First-principles data

ordered MnIn0.5Al0.5 [P4/mmm, No. 123] by DFT (PBEsol) -> density 7.269 g/cm³, mean distance to the nearest neighbour 2.632 Å, lattice constant a 2.819 Å, lattice constant c 7.235 Å, mean distance from the Al site to its 12 nearest neighbours 2.653 Å
LiNi2Si [Fm-3m, No. 225] by r2SCAN-L -> volume 10.5 Å³ per atom